Mo2NbSnS8 (Amm2), -2.4% uniaxial strain along [001], other dimensions held by DFT-LDA -> N(E) within ~0.4 eV of EF 0.451 states/eV per atom
La3Ni2O6 (I4/mmm) by GGA-PBEsol -> N(E) within ~0.4 eV of EF 0.487 states/eV per atom
Fe4MnRuPt4Ni2 (P4mm) by r²SCAN -> N(E) within ~0.4 eV of EF 0.683 states/eV per atom, spin polarisation of the electronic states near the Fermi level -39.35 %, maximum spin magnetic moment on a single atom 3.858 Bohr magnetons
BaMoSbO6 (P-31c) by MS1 -> N(E) within ~0.4 eV of EF 0.238 states/eV per atom
CaTi2O4 (Cmcm), -0.5% biaxial strain in the (001) plane by GFN1-xTB (tight binding) -> N(E) within ~0.4 eV of EF 1.325 states/eV per atom
MoSn3S6Se2 (C2/m), at 3 GPa by MVS -> N(E) within ~0.4 eV of EF 0.473 states/eV per atom
La8Pt2Se2TeS3 (C2/m), -2.25% biaxial strain in the (100) plane, other dimensions held by MVS -> N(E) within ~0.4 eV of EF 0.575 states/eV per atom
Co3RuNi4Si4 (Cc) by GGA-PBEsol (remark: doubtful: the cells may be in different spin or electronic states, so their differences needn't come from the stated change) -> N(E) within ~0.4 eV of EF 0.788 states/eV per atom
TiRu5CoAl5 (I-4m2) by HSE -> N(E) within ~0.4 eV of EF 0.426 states/eV per atom
Cr4ZnGa (P4/nmm) by r²SCAN (remark: not the ground state; doubtful: the cells may be in different spin or electronic states, so their differences needn't come from the stated change) -> N(E) within ~0.4 eV of EF 0.440 states/eV per atom, isotropic shear modulus μ (Hill approximation) 98.71 GPa, E_Hill 239.6 GPa, elastic modulus C11 258.8 GPa, elastic modulus C12 98.29 GPa, elastic modulus C13 87.28 GPa
Zr3TiCo4Ge4 (Pm), +2.4% uniaxial strain along [100], other dimensions held by DFT-LDA -> N(E) within ~0.4 eV of EF 0.745 states/eV per atom
TiNi3Si2 (C2/m), on the lattice of ZrNi3Si2 by GGA-PBEsol -> N(E) within ~0.4 eV of EF 0.694 states/eV per atom